First-principles data

With DFT-r2SCAN, we obtain for GaSb (F-43m) with Sn on 3.12% of the Ga sites (5.5×10²⁰ cm⁻³) (periodic array of neutral dopants, at the undoped r2SCAN+rVV10 lattice, site symmetry -43m) (remark: not checked against measurements) a mean bond distance between the tin atom and its first neighbours of 2.806 Å, a displacement of the Sn atom from its ideal lattice site of 0.00 Å and a ⟨dNN⟩ of the replaced atom in the pure host of 2.643 Å.